{"compound": "[TiF(OH)2(H2O)3]⁰(aq)", "system": "S = 1/2 state in an octahedral environment", "method": "ωB97M-V/SMD//B3LYP-D4 with no outer waters", "Wiberg bond order of the Ti–F bond": 0.58, "lowest Wiberg index between titanium and a hydroxo ligand": 0.69, "largest Wiberg index between titanium and any coordinated OH⁻": 0.71, "lowest Ti–H2O bond order (Wiberg)": 0.19, "max Wiberg BO for Ti–aqua bonds": 0.30}